Q: What does ωB97M-V//ωB97X-D3(BJ) give for gaseous OsOCl4 (name: tetrachlorooxoosmium)?
A: The Os 5d character of the excess-electron orbital in the relaxed anion is 53 %, the O 2p character of the excess-electron orbital in the relaxed anion is 29 %, the Cl 3p character of the excess-electron orbital in the relaxed anion is 17 % and the RMS radius of the excess-electron orbital in the relaxed anion is 1.6 Å.

Q: What does ωB97M-V//ωB97X-D3(BJ) give for gaseous OsI2 (name: osmium diiodide)?
A: The Os 5d character of the excess-electron orbital in the relaxed anion is 100 % and the RMS radius of the excess-electron orbital in the relaxed anion is 1.1 Å.

Task: estimate the ωB97M-V//ωB97X-D3(BJ) result for gaseous OsH (name: osmium monohydride) (remark: a ground state's spin is unsure).
Answer: Os 5d character of the excess-electron orbital in the relaxed anion 98 % and RMS radius of the excess-electron orbital in the relaxed anion 1.2 Å

Q: What does ωB97M-V//ωB97X-D3(BJ) give for gaseous OsMe4 (name: tetramethylosmium)?
A: The Os 5d character of the excess-electron orbital in the relaxed anion is 70 %, the C 2p character of the excess-electron orbital in the relaxed anion is 19 %, the H 1s character of the excess-electron orbital in the relaxed anion is 6 % and the RMS radius of the excess-electron orbital in the relaxed anion is 1.7 Å.

Task: estimate the ωB97M-V//ωB97X-D3(BJ) result for gaseous OsBr4 (name: osmium tetrabromide).
Answer: Os 5d character of the excess-electron orbital in the relaxed anion 83 %, Os 6s character of the excess-electron orbital in the relaxed anion 15 % and RMS radius of the excess-electron orbital in the relaxed anion 1.2 Å

Task: estimate the ωB97M-V//ωB97X-D3(BJ) result for gaseous OsO3 (name: osmium trioxide).
Answer: Os 5d character of the excess-electron orbital in the relaxed anion 52 %, O 2p character of the excess-electron orbital in the relaxed anion 47 % and RMS radius of the excess-electron orbital in the relaxed anion 1.4 Å

Task: estimate the ωB97M-V//ωB97X-D3(BJ) result for gaseous OsH3 (name: osmium trihydride) (remark: a ground state's spin is unsure).
Answer: Os 5d character of the excess-electron orbital in the relaxed anion 59 %, Os 6s character of the excess-electron orbital in the relaxed anion 33 %, H 1s character of the excess-electron orbital in the relaxed anion 5 % and RMS radius of the excess-electron orbital in the relaxed anion 1.6 Å

Q: What does ωB97M-V//ωB97X-D3(BJ) give for gaseous OsI4 (name: osmium tetraiodide)?
A: The Os 5d character of the excess-electron orbital in the relaxed anion is 80 %, the I 5p character of the excess-electron orbital in the relaxed anion is 10 %, the Os 6s character of the excess-electron orbital in the relaxed anion is 10 % and the RMS radius of the excess-electron orbital in the relaxed anion is 1.5 Å.